First-principles data

1. orthorhombic TlFe₂S₂ (041) (space group Cmcm), outermost layer S, subsurface 2 Fe, from the bulk band edges: HSE ionization energy 4.64 eV
2. trigonal ordered Mg₀.₂Zn₀.₈Se (101̄0) (space group P3m1), outermost layer Mg₂Zn₃Se₅, subsurface Zn₅Se₅, from the bulk band edges: HSE ionization energy 6.20 eV
3. monoclinic Sr₇Mn₄O₁₂ (010) (space group P2₁/c), outermost layer O, subsurface O, SrMn and O, from the bulk band edges: r²SCAN+U ionization energy 3.97 eV
4. BaW2O6 (space group C2/m), (001) surface, ending in half a plane of Ba over 3 O, from the bulk band edges: r²SCAN+U ionization energy 2.44 eV
5. triclinic ordered Ge₀.₄₃₇₅Si₀.₅₆₂₅ (12̄0) (space group P1), outermost layer Ge₄Si₄, subsurface Ge₃Si₅, from the bulk band edges: r²SCAN ionization energy 4.86 eV
6. MgAs2 (space group I4122), (100) surface, ending in 2 As over As, from the bulk band edges: r²SCAN ionization energy 5.73 eV
7. Ca2Al2SiO7 (space group P21), (100) surface, ending in half a plane of Ca over Ca, from the bulk band edges: r²SCAN ionization energy 3.73 eV
8. orthorhombic CaPtO₃ (001) (space group Cmcm), outermost layer O, subsurface Pt, from the bulk band edges: HSE ionization energy 7.50 eV
9. monoclinic Sr₃Cu₃(PO₄)₄ (101̄) (space group C2/c), outermost layer SrO, subsurface O, P, O, O, Cu, O, PO, O, O, SrCu, O, O, PO, O, Cu, O, O, P, O, SrO, SrO, O, P, O, O, Cu, O and O, from the bulk band edges: HSE ionization energy 6.05 eV
10. BaSi2-type strontium digermanide (001), outermost layer Sr, subsurface 2 Ge, from the bulk band edges: r²SCAN ionization energy 3.08 eV
11. tetragonal CsSbClF₃ (100) (space group I4̄2m), outermost layer 2 F, subsurface Sb₂Cl, half a layer of F, half a layer of F and Cs₄Cl₂, from the bulk band edges: HSE ionization energy 8.03 eV
12. hexagonal Ba₃InCl₃F₆ (101̄0) (space group P6₃/m), outermost layer Cl, subsurface Ba and 2 F, from the bulk band edges: HSE ionization energy 7.47 eV
13. CsMnF4 (space group P4/n), (110) surface, ending in F over F and CsMn, from the bulk band edges: HSE ionization energy 7.38 eV
14. monoclinic SrY₂RhO₆ (010) (space group P2₁/c), outermost layer O, subsurface O, O and Y, from the bulk band edges: HSE ionization energy 5.04 eV
15. tetragonal Sr₃In₂O₆ (001) (space group I4/mmm), outermost layer O, subsurface Sr, from the bulk band edges: HSE ionization energy 5.18 eV
16. alpha-quartz GeO2 (space group P3121), (10-10) surface, ending in Ge over O, from the bulk band edges: r²SCAN ionization energy 10.05 eV
17. SrAu2SiSe4 (space group I222), (001) surface, ending in 2 Se over SrAu2Si, from the bulk band edges: r²SCAN+rVV10 ionization energy 5.43 eV
18. K2Fe(SO4)2·6H2O (space group P21/c), (10-2) surface, ending in half a plane of H over half a plane of H and H, from the bulk band edges: HSE ionization energy 4.88 eV
19. hexagonal ordered W₀.₇₅Mo₀.₂₅SeS (0001) (space group P6̄m2), outermost layer S, subsurface W, S, Se and W, from the bulk band edges: r²SCAN+rVV10 ionization energy 5.23 eV
20. Fe2Se3S (space group Pm), (110) surface, ending in 2 Se over 2 Fe, from the bulk band edges: r²SCAN ionization energy 4.98 eV
21. rhombohedral Ca₂YSbO₆ (011̄2) (space group R3̄), outermost layer O, subsurface O and YSb, from the bulk band edges: r²SCAN ionization energy 6.01 eV
22. CaZrSi2O7 (space group C2), (001) surface, ending in half a plane of O over Si, from the bulk band edges: r²SCAN ionization energy 10.42 eV
23. monoclinic Mg₂Si₅N₈ (001) (space group Cc), outermost layer Si, subsurface N, from the bulk band edges: HSE ionization energy 6.36 eV
24. tetragonal InPS₄ (112) (space group I4̄), outermost layer S, subsurface InP, from the bulk band edges: HSE ionization energy 6.90 eV
25. trigonal BaZnMnF₆ (101̄1) (space group P312), outermost layer F, subsurface F and Zn, from the bulk band edges: r²SCAN+U ionization energy 6.01 eV
26. orthorhombic Dy₃GaS₆ (110) (space group Cmc2₁), outermost layer S, subsurface Dy, from the bulk band edges: HSE (remark: 4f levels left out) ionization energy 6.31 eV
27. α-CsHF2 (space group I4/mcm), (101) surface, ending in half a plane of Cs over F, from the bulk band edges: r²SCAN ionization energy 7.15 eV
28. monoclinic Zn₂HfO₄ (201) (space group C2/m), outermost layer O, subsurface Zn, from the bulk band edges: r²SCAN ionization energy 6.55 eV
29. cubic ordered Ga₀.₈₇₅Al₀.₁₂₅P (110) (space group F4̄3m), outermost layer Ga₄P₄, subsurface Ga₃AlP₄, from the bulk band edges: HSE ionization energy 5.83 eV
30. rhombohedral Ga₇Te₁₀ (112̄0) (space group R32), outermost layer 2 Te, subsurface 2 Ga and Te, from the bulk band edges: r²SCAN+rVV10 ionization energy 5.38 eV
31. tetragonal ordered Ge₀.₅Si₀.₅S₂ (110) (space group I4̄), outermost layer half a layer of Ge, subsurface S, from the bulk band edges: HSE ionization energy 7.20 eV
32. tetragonal Sr₅Co₂N₄ (100) (space group P4/ncc), outermost layer half a layer of Sr, subsurface SrN, from the bulk band edges: r²SCAN ionization energy 2.78 eV